| Formula | Symmetry | Method | Voigt–Reuss–Hill shear modulus [GPa] | Polycrystalline Young's modulus (Hill) [GPa] | Elastic modulus C11 [GPa] | Elastic modulus C12 [GPa] | Elastic modulus C13 [GPa] | Elastic modulus C33 [GPa] |
|---|---|---|---|---|---|---|---|---|
| hexagonal Zr3Ti3Ge2Si | P-62m, no. 189 | PET-OMat-S (machine-learned potential) | 68.49 | 173.9 | 209.6 | 85.12 | 91.55 | 177.6 |